Computed values

MgZrPt2 [Fm-3m], (100) surface, ending in MgZr over 2 Pt and, on the other side, ending in 2 Pt over MgZr
functional: r2SCAN meta-GGA
surface energy γ̄ (mean of top and bottom surfaces): 2.05 J m-2
half the trace of the mean surface stress tensor (tensile positive): 1.5 N/m

Ba3Sc2O7(103) slab [I4/mmm], O termination above Ba and, on the other side, ScO termination above O
functional: r2SCAN meta-GGA
surface energy γ̄ (mean of top and bottom surfaces): 0.97 J m-2
half the trace of the mean surface stress tensor (tensile positive): 0.0 N/m

NbW5 [Cmmm], (110) surface, ending in Nb over W and, on the other side, ending in W over W, W, W and W
functional: r2SCAN meta-GGA
surface energy γ̄ (mean of top and bottom surfaces): 3.64 J m-2
half the trace of the mean surface stress tensor (tensile positive): 3.4 N/m

ZrTi3Sb4(01-12) slab [R3], Sb termination above TiSb
functional: r2SCAN meta-GGA
surface energy γ̄ (mean of top and bottom surfaces): 1.05 J m-2
half the trace of the mean surface stress tensor (tensile positive): 2.4 N/m

AgGaTeSe(011) slab [I2_12_12_1], Se termination above Ga and, on the other side, Ag termination above Te
functional: r2SCAN+rVV10
surface energy γ̄ (mean of top and bottom surfaces): 0.42 J m-2
half the trace of the mean surface stress tensor (tensile positive): 0.2 N/m

La2Pd2In(110) slab [P4/mbm], La termination above 2 In and, on the other side, Pd termination above La2Pd2
functional: r2SCAN meta-GGA
surface energy γ̄ (mean of top and bottom surfaces): 1.05 J m-2
half the trace of the mean surface stress tensor (tensile positive): 0.9 N/m

santarosaite (CuB2O4), (110) facet, O termination above B and, on the other side, O termination above CuBO
functional: r2SCAN meta-GGA
surface energy γ̄ (mean of top and bottom surfaces): 1.25 J m-2
offset of occupied surface levels above the VB edge: 0.72 eV
unoccupied surface-state depth (Ec − Ess): 0.27 eV
half the trace of the mean surface stress tensor (tensile positive): 0.7 N/m

vasilite (Pd16S7), (100) facet, a half-occupied layer of Pd termination above 3 S and, on the other side, a half-occupied layer of Pd termination above 2 Pd and 2 S
functional: r2SCAN meta-GGA
surface energy γ̄ (mean of top and bottom surfaces): 1.23 J m-2
half the trace of the mean surface stress tensor (tensile positive): 1.6 N/m

Co8Pd [I4/mmm], (110) surface, ending in 3 Co over 3 Co and, on the other side, ending in Co2Pd over 3 Co
functional: r2SCAN meta-GGA
surface energy γ̄ (mean of top and bottom surfaces): 2.17 J m-2
half the trace of the mean surface stress tensor (tensile positive): 2.0 N/m

In2SbAs(001) slab [P-4m2], In termination above As and, on the other side, Sb termination above In
functional: r2SCAN+rVV10
surface energy γ̄ (mean of top and bottom surfaces): 0.87 J m-2
half the trace of the mean surface stress tensor (tensile positive): 0.8 N/m

CuGeAsS(0001) slab [R3m], Cu termination above S and, on the other side, As termination above Ge
functional: r2SCAN meta-GGA
surface energy γ̄ (mean of top and bottom surfaces): 0.33 J m-2
half the trace of the mean surface stress tensor (tensile positive): 0.2 N/m

Sr6Mg2N [Fm-3m], (100) surface, ending in Sr over 2 Mg and, on the other side, ending in Sr4N over Sr
functional: r2SCAN meta-GGA
surface energy γ̄ (mean of top and bottom surfaces): 0.43 J m-2
half the trace of the mean surface stress tensor (tensile positive): 0.5 N/m

AuI(100) slab [P4_2/ncm], a half-occupied layer of Au termination above I
functional: r2SCAN+rVV10
surface energy γ̄ (mean of top and bottom surfaces): 0.30 J m-2
half the trace of the mean surface stress tensor (tensile positive): -0.4 N/m

BaTiO3(10-11) slab [P6_3/mmc], O (out of BaO3) termination above Ba and, on the other side, BaO2 (out of BaO3) termination above Ba
functional: r2SCAN meta-GGA
surface energy γ̄ (mean of top and bottom surfaces): 0.97 J m-2
half the trace of the mean surface stress tensor (tensile positive): 0.0 N/m

Sc3Ni2Zn3 [P-62m], (10-10) surface, ending in half a plane of ScZn over Zn
functional: r2SCAN meta-GGA
surface energy γ̄ (mean of top and bottom surfaces): 1.54 J m-2
half the trace of the mean surface stress tensor (tensile positive): 0.7 N/m

L12 FeNi3(100) slab [Pm-3m], FeNi termination above 2 Ni and, on the other side, 2 Ni termination above FeNi
functional: r2SCAN meta-GGA
surface energy γ̄ (mean of top and bottom surfaces): 2.61 J m-2
half the trace of the mean surface stress tensor (tensile positive): 2.5 N/m

Sc5SiSe5(001) slab [C2/m], ScSe termination above ScSe and ScSi and, on the other side, Se termination above ScSe
functional: r2SCAN meta-GGA
surface energy γ̄ (mean of top and bottom surfaces): 0.81 J m-2
half the trace of the mean surface stress tensor (tensile positive): 0.4 N/m

GdPdZn [P-62m], (0001) surface, ending in Gd3Pd over Pd2Zn3 and, on the other side, ending in Pd2Zn3 over Gd3Pd
functional: r2SCAN meta-GGA
surface energy γ̄ (mean of top and bottom surfaces): 1.27 J m-2
half the trace of the mean surface stress tensor (tensile positive): 0.8 N/m

Y3Ni4B4C3 [I4/mmm], (101) surface, ending in Y over Ni, B, C and Y and, on the other side, ending in Ni over B, C and Y
functional: r2SCAN meta-GGA
surface energy γ̄ (mean of top and bottom surfaces): 2.38 J m-2
half the trace of the mean surface stress tensor (tensile positive): 0.8 N/m

Cu3Sn(PO4)4(100) slab [Pm], 3 O termination above O and, on the other side, 3 O termination above Cu
functional: r2SCAN meta-GGA
surface energy γ̄ (mean of top and bottom surfaces): 0.45 J m-2
half the trace of the mean surface stress tensor (tensile positive): 0.0 N/m

CaTi2O4-type MgCr2O4(001) slab, MgO termination above O and, on the other side, O termination above Cr
functional: r2SCAN+U
surface energy γ̄ (mean of top and bottom surfaces): 1.62 J m-2
offset of occupied surface levels above the VB edge: 0.59 eV
unoccupied surface-state depth (Ec − Ess): 0.24 eV
half the trace of the mean surface stress tensor (tensile positive): -1.9 N/m

orthorhombic Y3Ge5(101) slab, a half-occupied layer of Ge termination above Ge and Ge and, on the other side, a half-occupied layer of Ge termination above 2 Ge
functional: r2SCAN meta-GGA
surface energy γ̄ (mean of top and bottom surfaces): 0.86 J m-2
half the trace of the mean surface stress tensor (tensile positive): 1.5 N/m

Ca2CuO3 [Immm], (110) surface, ending in O over Ca2CuO2 and, on the other side, ending in Ca2CuO2 over O
functional: r2SCAN meta-GGA
surface energy γ̄ (mean of top and bottom surfaces): 1.05 J m-2
offset of occupied surface levels above the VB edge: 0.19 eV
unoccupied surface-state depth (Ec − Ess): 0.47 eV
half the trace of the mean surface stress tensor (tensile positive): 1.5 N/m

chalcopyrite CdGeAs2(101) slab [I-42d], a half-occupied layer of As termination above Cd
functional: r2SCAN+rVV10
surface energy γ̄ (mean of top and bottom surfaces): 0.76 J m-2
half the trace of the mean surface stress tensor (tensile positive): 1.9 N/m